Computed values

[r²SCAN] Ta2NbFe8Ga [P3m1], point defect V_Ta (q = 0) (next to 12 Fe, 1 Ga and 3 Nb), 36-atom cell (remark: doubtful: the result may have an error that comes from the set-up or the analysis): total spin moment m_s of the cell = 9.753 μB